| Formula | Space group | Case | Method | Result | experiment |
|---|---|---|---|---|---|
| Ba2Rh3Pb | R-3m | - | r2SCAN meta-GGA | net magnetic moment μ 0.00 μB/atom | - |
| Zr4Ir4Si7 | I4/mmm | - | r2SCAN meta-GGA | heat of formation -0.92 eV atom⁻¹ | - |
| Fe4B6O13 | P6_3mc | - | r2SCAN+U | heat of formation -2.12 eV atom⁻¹ | - |
| Sr2Cu2ThSe5 | C2/m | - | HSE06 hybrid DFT | calculated E_g (direct) 1.47 eV | - |
| LiCuS | P4/nmm | - | r2SCAN+rVV10 | mass density 3.31 g/cm3; formation energy ΔE_cp relative to the most competing phases 239 meV per atom; cohesive energy of the solid 3.57 eV atom⁻¹ | - |
| KMnOCl2 | P4/mmm | - | r2SCAN+U+rVV10 | maximum local moment m_max 3.10 Bohr magnetons; saturation magnetization 0.00 T | - |
| NiPdPt2O6 | Cmmm | - | r2SCAN+U | net magnetic moment μ 0.00 μB/atom | - |
| alpha-quartz silicon(IV) oxide | P3_221 | - | r2SCAN0 | calculated VBM–CBM gap 9.01 eV | band gap 9.0 eV (quartz, approximate) |
| rock-salt magnesium selenide | - | - | HSE06 hybrid DFT | calculated E_g (direct) 3.59 eV | MgSe (zinc blende, F-43m): band gap 4.05 eV (300 K) |
| Li2Fe5S8 | P1 | - | r2SCAN meta-GGA | mass density 2.97 g/cm3; formation energy ΔE_cp relative to the most competing phases 17 meV per atom; cohesive energy of the solid 4.07 eV atom⁻¹ | - |
| Ca2AuBi | Fm-3m | - | HSE06 hybrid DFT | calculated VBM–CBM gap 0.00 eV | - |
| cobalt(III) phosphate | P3_121 | - | r2SCAN+U | heat of formation -1.89 eV atom⁻¹ | - |
| AgAl3Te5 | C2 | - | r2SCAN meta-GGA | mass density 4.82 g/cm3; formation energy ΔE_cp relative to the most competing phases 8 meV per atom; cohesive energy of the solid 3.28 eV atom⁻¹ | - |
| KPaOF4 | P-1 | - | r2SCAN meta-GGA | calculated VBM–CBM gap 3.73 eV | - |
| Mn3Pt2CuSb3 | Imm2 | - | r2SCAN meta-GGA | net magnetic moment μ 1.46 μB/atom | - |
| PdCuSn | P63/mmc | compare: mixture | DFT (PBE) | volume per atom (PBE) 16.82 Å3/atom; formation energy (DFT-PBE) -0.199 eV atom⁻¹ | - |